r2SCAN-D4//ωB97X-D3(BJ) predicts that the gas-phase formation of MoO(C2H5)Cl2 and Zn(C2H5)Cl from MoOCl3 and Zn(C2H5)2 via ligand exchange (remark: not checked against measurements) has a ΔH_rxn at 298 K of -79.7 kJ mol⁻¹. TASK gives N on Si's site near the interface of SiO2 on Si(001) (model 3) (Si side of interface 1, d = 3.9 Å) (remark: one site in one model; shallow levels aren't counted) a ground-state charge state in the p-type limit (E_F at the Si VBM) of 0.00 e and a stable charge state with the Fermi level at the conduction band minimum of Si of -1 e. RPBE//rev-vdW-DF2 gives CH3OH(ads) → CH3(ads) + OH(ads) on Cl-covered Ir(111), initial Cl coverage 7.8 atoms nm⁻² (1.03 nm² of surface per periodic cell) (remark: the layer rearranges into a higher form than its reference, and a lower one may exist; the search may have missed a lower arrangement of the layer; a lower path, on which other bonds change too, may exist) an activation energy of the reverse reaction from the separately adsorbed products of 2.03 eV. r2SCAN ΔSCF predicts that a complex of aluminum incorporated on the silicon sublattice and carbon incorporated on the nitrogen sublattice (Al(Si)–C(N)) in Si2N2O (disilicon dinitride oxide) in Cmc21, no. 36 (charge 0, atom: O with 1 Si at 1.59 Å and 1 Al at 1.69 Å, 1.7 Å from the defect) (remark: such values missed their lab check) has an O 1s core-level shift relative to the perfect crystal of -1.12 eV, an initial-state O 1s binding-energy shift with respect to the pristine crystal of -0.96 eV and a final-state contribution to the O 1s core-level shift relative to the perfect crystal of -0.16 eV. HSE06 on r2SCAN geometries predicts that an O atom (bonded to 3 Ga; 3.06 Å from the defect) at interstitial H (charge -1; as a hydroxyl; nearest metals Ga at 2.4 Å, Ga at 2.4 Å, Ga at 2.5 Å, In at 2.6 Å and Ga at 2.8 Å) in amorphous InGaZnO_x (In/Ga/Zn molar ratio 1/4/1) (remark: such values missed their lab check; a learned potential made the glass; metals trap two of the electrons, and in HSE06 such forms are almost never as stable as charge +1; includes a lasting rearrangement of the glass) has a ¹⁷O quadrupolar coupling constant C_Q of 6.29 MHz. ωB97X-D3(BJ) gives the transition state of the gas-phase abstraction Ta((CH3)3CN)(N(CH3)2)3 + CH3 → Ta(CH3C(CH2)(CH3)N)(N(CH3)2)3 + CH4 (doublet path) an imaginary frequency magnitude of 1842 cm⁻¹, a Σq_Hirshfeld (atoms of reactant 1) of 0.03 e and a net unpaired spin population on the atoms from the first reactant of 0.52. LDA predicts that polar orthorhombic (Pca21) ZrO2 with uncompensated vacancies on 3.12% of the O sites (clamped to the polar phase's (001) plane at 0% biaxial strain, in its own lowest orientation, Zr32O62 cell) (remark: not checked against measurements) has a relative energy (polar Pca2_1 film = 0) of 0.1 meV per formula unit. rev-vdW-DF2 predicts that the reaction AlCpI2* → AlI2* + (Cp)* on Al-terminated Ni2Al3(10-11) (remark: this method puts whole depositions too far uphill; an adsorbate's ring lies on the surface, and has nearly left its metal) has a surface reaction energy ΔE, each adsorbate in its own cell of -0.25 eV. HSE06 on r2SCAN geometries gives Ru dopant on the Si lattice site at the Shockley partial with 30° between its line and Burgers vector in Si (silicon) in Fd-3m, no. 227 (Burgers vector 1/6⟨112⟩, line along ⟨110⟩, glide plane (111), core structure: glide set, with its core atoms paired along the line, one defect per 15.4 Å of line) (remark: not checked against measurements) an equilibrium charge state q at the dislocation core for E_F = E_VBM + E_g/2 of 0.00 e, a lowest-formation-energy charge state in the bulk crystal, E_F at midgap of 0.00 e, a charge transition level ε(0/-1) at the dislocation core, relative to the bulk VBM of 0.81 eV and a charge transition level ε(-1/-2) at the dislocation core, relative to the bulk VBM of 1.05 eV. r2SCAN ΔSCF gives a complex of tin incorporated on the indium sublattice and the phosphorus vacancy (Sn(In)–V(P)) in zinc-blende indium phosphide in F-43m, no. 216 (charge +2, atom: P with 3 In at 2.57 to 2.59 Å and 1 Sn at 2.61 Å, 2.6 Å from the defect) (remark: such values missed their lab check, which had only other elements; one k-point can split like atoms by about 0.3 eV) a P 2p core-level shift relative to the perfect crystal of 0.48 eV, an initial-state P 2p binding-energy shift with respect to the pristine crystal of 0.55 eV and a final-state contribution to the P 2p core-level shift relative to the perfect crystal of -0.07 eV. rev-vdW-DF2 gives BH3(ads) on Rh(211) with an initial acetylacetonate coverage of 1.7 per nm² (1.78 nm² cell, acac: acetylacetonate) a minimum adsorbate–surface B–Rh distance of 2.10 Å, a minimum adsorbate–surface H–Rh distance of 1.82 Å and a boron–hydrogen bond length in the adsorbate of 1.31 Å. r2SCAN+rVV10 gives a free-standing Hf0.5Zr0.5O2 slab (parent phase: monoclinic P21/c, orientation: (001), cation layers: 6) (Hf and Zr on alternating planes, 2×1 lateral cell, bare faces, 2 Lu_Hf + 1 V_O in each 53 Å² cell, dopants at the film centre) (remark: not checked against measurements; the k-mesh can miss a band edge; 4f levels left out) an IE on the side of the slab with the higher vacuum level before doping of 7.99 eV, an E_vac − E_VBM at the face with the lower vacuum level before doping of 7.35 eV, an electron affinity at the face with the higher vacuum level before doping of 3.96 eV, an electron affinity of the surface that had the lower vacuum level before doping of 3.32 eV and a calculated E_g (counting any surface states) of 4.03 eV.